formula	space group	system	theory	remark	defect formation enthalpy ΔH_f [eV]	measured
ordered MoSe1.5Te0.5	P3m1	neutral vacancy on the Mo sublattice (next to 3 Se and 3 Te), 24-site supercell, all Δμ = 0 relative to the elemental phases	rev-vdW-DF2	-	3.64	-
Si2CGe	P3m1	neutral Ge on the Si site (site 1 of 6), 36-site supercell, all Δμ = 0 relative to the elemental phases	LDA	doubtful: it includes the strain energy of another functional's geometry	0.27	-
InGa3Se3S	P3m1	neutral vacancy on the S sublattice, biaxially strained by +2% in the (0001) plane (ordered-cell indices), supercell of 32 atoms, chemical potentials of the pure elements	SevenNet-0+D3(BJ) (machine-learned potential)	-	2.43	-
PdNiSi	P31m	neutral Ni on the Pd site, 27-site supercell, all Δμ = 0 relative to the elemental phases	LDA	-	0.41	-
CdBr2	-	neutral vacancy on the Cd sublattice in a sheet, 36-atom host supercell, Br-rich regime	PET-OMat-S (machine-learned potential)	-	1.32	-
Lu2AlGaB8	Amm2	neutral Ga on the Lu site, 24-site supercell, all Δμ = 0 relative to the elemental phases	MACE-MPA-0 (machine-learned potential)	-	4.72	-
Be12Ti	C2/m	neutral vacancy on the Be sublattice (10-fold site), 26-atom host supercell, Be-rich regime	r²SCAN	doubtful: it includes the strain energy of another functional's geometry	1.88	-
Cu	Fm-3m	neutral monovacancy, 27-site supercell, all Δμ = 0 relative to the elemental phases	RPBE	doubtful: it includes the strain energy of another functional's geometry	0.90	Cu (Fm-3m): vacancy formation energy = 1.17 eV (monovacancy, trapping model analysis, positron annihilation)